| formula | space group | case | theory | result |
|---|---|---|---|---|
| SiS2-type BeCl2 | - | CB electrons | r²SCAN+SOC | maximum S²σ/τ at room temperature for abs(S) ≥ 100 μV/K 3.3 ×10¹⁰ W/(m K² s); maximum S²σ/τ at 600 K for abs(S) ≥ 100 μV/K 18 ×10¹⁰ W/(m K² s) |
| orthorhombic Ga2S3 | Cmc2_1, No. 36 | T/K = 300 | r²SCAN+rVV10 | lattice thermal conductivity along the a axis within a single 100 nm grain 2.7 W/mK; phonon thermal conductivity in the b direction inside one 100 nm grain 0.52 W/mK; phonon thermal conductivity in the c direction inside one 100 nm grain 2.8 W/mK |
| α-LiAlO2 | R-3m | at 600 K | DFT-r2SCAN | lattice thermal conductivity 11 W/mK; lattice thermal conductivity without isotope scattering 11 W/mK; lattice thermal conductivity at a grain size of 100 nm 9.4 W/mK; phonon thermal diffusivity Dph 2.3 mm²/s; volumetric heat capacity at constant volume 4.65 MJ/(m³ K); heat-capacity-weighted mean anharmonic linewidth relative to frequency (%) 3.9 |
| CdZnSeS | P3m1 | - | HSE06+SOC | intrinsic charge-carrier density (ni, 900 K) 1.8e+15 cm^-3 |